Calculated properties

La4PTe3 [Pm-3m] by PBEsol (remark: doubtful) => energy of mixing from LaTe and LaP in the Fm-3m structure 41.54 meV/atom